Calculated properties

[DFT (r2SCAN)] (11-2) AlAsO20Si2Y8 surface in #1: surface formation energy = 1.15 J m-2
[r²SCAN+rVV10] (01-18) CdHgK4Te2 surface in #166: surface formation energy = 0.30 J m-2
[r²SCAN+rVV10] Ac2MgHfTe6 in P21/c, (011) surface: surface formation energy = 0.57 J m-2
[DFT (r2SCAN)] Zr2Sn in Pnma, (101) surface: surface formation energy = 1.44 J m-2
[r²SCAN+U+rVV10] CuGeO3 in P21/m, (001) surface: surface formation energy = 0.29 J m-2
[r²SCAN+rVV10] (20-1) B-Gd2O3 surface: surface formation energy = 1.05 J m-2
[DFT (r2SCAN)] NbPtAl in Cmcm, (101) surface: surface formation energy = 2.18 J m-2
[DFT (r2SCAN)] (151) Ga2Mo surface in #63: surface formation energy = 1.90 J m-2
[DFT (r2SCAN)] Y4O3N2 in Cmcm, (001) surface (remark: may be polar): surface formation energy = 1.37 J m-2
[DFT (r2SCAN)] NiPd4Cu in P-3m1, (0001) surface: surface formation energy = 1.30 J m-2
[DFT (r2SCAN)] Bi3GaMo2O12 in P-4, (001) surface: surface formation energy = 0.15 J m-2
[DFT (r2SCAN)] (010) BiHf2LuPt3Sn2 surface in #36: surface formation energy = 1.31 J m-2
[DFT (r2SCAN)] (112) Ga4GeS2Sn surface in #82 (remark: may be polar): surface formation energy = 0.63 J m-2
[DFT (r2SCAN)] (11-21) Si4TcV surface in #181 (remark: may be polar): surface formation energy = 2.06 J m-2
[DFT (r2SCAN)] (011) C2Ce2Ta surface in #71: surface formation energy = 1.16 J m-2
[r²SCAN+rVV10] Dy2NCl3 in Pbcn, (210) surface: surface formation energy = 0.58 J m-2